Calculated properties

orthorhombic Ti5SiSb2 (Cmcm) / the RPA on a reaction (on r²SCAN's orbitals) / energy given off on taking up H2 by the RPA: 0.96 eV per molecule